Simulation summary

a mean-field microkinetic model on RPBE//rev-vdW-DF2 (worse than guessing on published processes) gives ZrSi$_2$ thermal ALD on ZrSi$_2$(021), Si-terminated (axes c < a < b), dosing ZrBr$_4$, then SiH$_4$, then H$_2$ (doses: 10 Pa for 2 s then 100 Pa for 10 s then 100 Pa for 10 s, with 5 s purges) (remark: this model missed its lab check; some by-products' volatility is assumed; no growth of ZrSi2; that may be false, as this functional puts deposition too far uphill) a net Si growth per cycle (100 °C) of 0.00 atoms/nm², a net Zr growth per cycle (100 °C) of 0.00 atoms/nm², a net Si growth per cycle (200 °C) of 0.00 atoms/nm², a net Zr growth per cycle (200 °C) of 0.00 atoms/nm², a net Si growth per cycle (300 °C) of 0.0059 atoms/nm² and a net Zr growth per cycle (300 °C) of 0.00 atoms/nm².